First-principles data

Ba2Au4Sn3Sb (C222), Ca substituting for Ba, 1 in 6 by r2SCAN meta-GGA (remark: doubtful: it includes the strain energy of another functional's geometry) => substitutional energy 0.83 eV
NaHf2N3 (P-3m1), K substituting for Na, 1 in 4 by r2SCAN meta-GGA => lattice parameter a 3.246 Å, cell length c 8.561 Å, ⟨dNN⟩ (dopant site, 6-fold coordination) 2.677 Å, relative change in volume per atom 3.474 %
theta-tantalum nitride (P-6m2, No. 187) by r2SCAN meta-GGA => elastic modulus C33 864.1 GPa, elastic modulus C44 250.9 GPa, VRH Poisson's ratio 0.210, isotropic aggregate VP 6.856 km s⁻¹, transverse elastic wave velocity in the polycrystal 4.152 km s⁻¹, elastic Debye temperature θD 618.7 K
Tl2HSBr, (100) slab, about 12 Å thick (on the ordered crystal's own axes), with In for the outermost Tl by HSEsol => valence band maximum below the vacuum level 5.20 eV
cubic AlMn2Mo (Fm-3m, No. 225) by r2SCAN meta-GGA (remark: doubtful) => lattice parameter a 6.141 Å, theoretical density 6.678 g/cm³, average nearest-neighbor distance ⟨dNN⟩ 2.659 Å, min. internuclear distance 2.659 Å
hexagonal InY3N2 (P6_3/mmc, No. 194), Y-site Hf (6-fold site), 1 in 18 by DFT-LDA (remark: doubtful) => electronic DOS in a window of about ±0.4 eV centered on the Fermi energy 0.427 states/eV per atom
rhombohedral Rh4SiP (R-3m, No. 166), P-site As, 1 in 4 by r2SCAN+D3(BJ)-ATM => electronic DOS in a window of about ±0.4 eV centered on the Fermi energy 0.505 states/eV per atom
trigonal IrRu2(10-10) (P-3m1, No. 164), 4.7 Å film by r2SCAN meta-GGA => electron work function 5.16 eV
cubic CoRhMnSi(110) (F-43m, No. 216), 6.1 Å film by HSE06 hybrid DFT (remark: doubtful: it includes the strain energy of another functional's geometry) => specific surface energy 1.93 J/m2
Sc6BiO12 (R-3), neutral Sc vacancy, 38-atom cell by HISS (remark: doubtful: the cells may differ in a second way, such as a distortion that only some of them made, so their differences needn't come from the stated change) => electronic DOS in a window of about ±0.4 eV centered on the Fermi energy 0.249 states/eV per atom
A15 AuTa3, Ta-site Sc, 16.7% Sc by r2SCAN meta-GGA => electronic DOS in a window of about ±0.4 eV centered on the Fermi energy 0.805 states/eV per atom
orthorhombic ZnAg2Sr5 (Fmmm, No. 69), Sr-site Y (9-fold site), 1 in 20 by r2SCAN meta-GGA => lattice parameter a 11.96 Å, cell length b 11.97 Å, cell length c 15.83 Å, ⟨dNN⟩ (dopant site, 9-fold coordination) 3.495 Å, relative change in volume per atom -1.633 %
CoPd5 (Cmmm), (100) surface, 5.7 Å film by HSE06 hybrid DFT (remark: doubtful: it includes the strain energy of another functional's geometry) => specific surface energy 1.54 J/m2
orthorhombic Co2FeScSb2 (Pmn2_1, No. 31), Co-site Cu (next to 1 Fe, 4 Sb and 3 Sc), 1 in 8 by PBEsol+DMFT => largest local d moment surviving at long times in the paramagnet 2.637 μB, max. instantaneous d moment 2.812 μB
monoclinic Ni2GeSi(001) (P2_1/m, No. 11), 11.3 Å film by r2SCAN meta-GGA => electronic DOS in a window of about ±0.2 eV centered on the Fermi energy 0.393 states/eV per atom
orthorhombic HgBeS2(010) (Pmn2_1, No. 31), 15.3 Å film by HSE06 hybrid DFT => electron affinity χ 3.81 eV
MnCo3Ga4 (P4/mmm), Ni substituting for Co (8-fold site), 1 in 12 by DFT (PBEsol) => substitutional energy -0.09 eV
Sc3SbSe2 (C2/c), Te substituting for Se (site 1 of 2), 1 in 12 by HSE06 hybrid DFT => substitutional energy 0.93 eV
tetragonal CoRuSc6(100) (I4/mmm, No. 139), 4.4 Å film by r2SCAN meta-GGA => magnetic moment 0.13 μ_B/atom
W2Ga2Al7 (C2/m), (010) surface, 4.1 Å film by rMS-RPBEl => electronic DOS in a window of about ±0.2 eV centered on the Fermi energy 0.804 states/eV per atom
scheelite yttrium niobate by HSE06 hybrid DFT => lattice parameter a 5.187 Å, cell length c 10.98 Å; vs experimental value: a = 5.16, c = 10.91 Å (scheelite)
tetragonal ZnMgO2(100) (P-4m2, No. 115), 14.6 Å film by DFT (PBEsol) => valence band maximum below the vacuum level 5.62 eV
Pt3Ni2Au (P4/mmm), (110) surface, 5.8 Å film by v2-sregTM => calculated band gap Eg 0.00 eV
monoclinic Ta4Hf3C7 (Cm, No. 8), C-site B (site 6 of 7), 1 in 21 by HSE06 hybrid DFT => electronic DOS in a window of about ±0.4 eV centered on the Fermi energy 0.201 states/eV per atom
hexagonal titanium (P6/mmm, No. 191), Rh on a lattice site (11-fold site), 1 in 36 by r2SCAN meta-GGA => substitutional energy -1.16 eV
tetragonal MoGeO4(110) (I4_1md, No. 109), 4.5 Å film by HSE06 hybrid DFT => magnetic moment 0.00 μ_B/atom
monoclinic Ru2Mo(110) (C2/m, No. 12), 10.5 Å film by r2SCAN meta-GGA => calculated band gap Eg 0.00 eV
Ag5AuSn2 (Amm2) by HSE06 hybrid DFT => atomic volume 19.5 Å³ per atom
orthorhombic HgCd2S2Se (Imm2, No. 44), Se-site P, 1 in 5 by r2SCAN+D3(BJ) (remark: doubtful: the moment doesn't fit the electron count, so bands are partly filled on this k-mesh) => total spin moment ms of the cell 0.852 μB, maximum local spin moment 0.185 μB
orthorhombic InNiZrSe3 (Cmcm, No. 63) by optB88-vdW => electronic DOS in a window of about ±0.4 eV centered on the Fermi energy 0.590 states/eV per atom
LaRuNiAs2 (P4/nmm) by DFT (PBEsol) => electronic DOS in a window of about ±0.2 eV centered on the Fermi energy 0.607 states/eV per atom, polycrystalline shear modulus in the Voigt-Reuss-Hill approximation 69.57 GPa, isotropic Young's modulus in the Voigt–Reuss–Hill (VRH) scheme 180.0 GPa, elastic modulus C11 221.1 GPa, elastic modulus C12 122.2 GPa, elastic modulus C13 100.7 GPa
trigonal nickel selenide (P-3m1, No. 164), neutral Ni vacancy, 36-atom cell, Ni-rich by rVV10 => ΔEf 0.80 eV